With vdW-DF3-opt1, we obtain for Cu₆Zn₅Ge(001) (space group P2/m, no. 10) (film 19.1 angstroms in thickness) (remark: doubtful: it includes the strain energy of another functional's geometry) a surface energy per unit area of 1.3 J/m2.

Calculations on ZrRhCuSi₂(100) (space group I4̄m2, no. 119) (film 7.5 angstroms in thickness) with GGA-PBEsol yield a surface energy per unit area of 2.3 J/m2.

With HSE06, we obtain for Ba₅Ca (space group P4/mmm, no. 123) a DOS within ~0.4 eV of E_F of 1.202 states/eV per atom.

With r²SCAN+D3(BJ), we obtain for a 2D slab of B₂NAs (space group C2, no. 5) (layer number N = 1) a calculated band gap of 1.5 eV.